| Crystal | Symmetry | System | Functional | Result |
|---|---|---|---|---|
| Sr2CaBN3 | P4/mmm | - | phonons at Γ and the response to a field (r2SCAN) | effective polar optical phonon energy 40 meV |
| Cu2BeSnTe4 | I-4 | temperature: 600, carriers: holes, doping: 19 | r2SCAN | effective polar optical phonon energy 23 meV; longitudinal modulus used as AMSET input 90 GPa |
| CdBeS2 | Pna21 | temperature: 300, carriers: holes, doping: 19 | r2SCAN | effective polar optical phonon energy 39 meV; longitudinal modulus used as AMSET input 122 GPa |
| 2H-BaNiO3 | P63/mmc | - | phonons at Γ and the response to a field (r2SCAN+U) | effective polar optical phonon energy 30 meV |
| Pb2SeS | R-3m | - | phonons at Γ and the response to a field (r2SCAN) | effective polar optical phonon energy 22 meV |
| AgHg2AlSe4 | I-42m | - | phonons at Γ and the response to a field (r2SCAN+rVV10) | effective polar optical phonon energy 12 meV |
| Li2Sn2Se3 | C2/m | - | phonons at Γ and the response to a field (r2SCAN+rVV10) | effective polar optical phonon energy 19 meV |
| FeSi-type ruthenium monosilicide | P213 | temperature: 300, carriers: electrons, doping: 19 | r2SCAN | effective polar optical phonon energy 46 meV; longitudinal modulus used as AMSET input 374 GPa |